Calculated properties

HSE gives Sr3Al2As4 (C2/c) a theoretical band gap of 1.80 eV.
WC predicts that a (010) slab of CoCu3 (C2/m) (d_slab = 4.9 Å) has a theoretical band gap of 0.00 eV.